Q: What does HSE06 ΔSCF on r²SCAN+rVV10 geometries give for a C atom (bonded to 3 F and C) of intact adsorbed CF3COOH on dried a-SiO2 with strained, exposed Si atoms and 1.4 free OH groups per nm² (surface concentration Γ = 0.69 nm⁻²) (remark: not checked against measurements; one small patch, and a learned potential made the glass; the surface is metastable, as it has a lower form; at best metastable, as a reacted form is lower; less sure, as electrons probably drifted into a level that the hole pulls down)?
A: The C 1s BE shift (reference: C attached to C and 3 F in CF3COOH vapor) is 0.77 eV.

Task: estimate the HSE06 ΔSCF on r²SCAN+rVV10 geometries result for a C atom (in C9H24HfN3O3; bonded to 2 H, N and C; one of 2 alike) of the adsorbed product of the step O-Hf(NEtMe)3* + O3 → O-Hf(NEtMe)2(NMeCHMe-OOOH)* (earlier: Hf(NEtMe)4 binds at O-H and loses NEtMe as HNEtMe) on OH-terminated m-HfO2(-111) (terminal OH: 2.3 nm⁻², bridging OH: 2.3 nm⁻²) (surface concentration Γ = 0.76 nm⁻²) (remark: not checked against measurements; the product may have lower forms).
Answer: ΔBE(C 1s) vs. gas-phase TEMAHf (reference C bonded to 2 H, N and C) -0.08 eV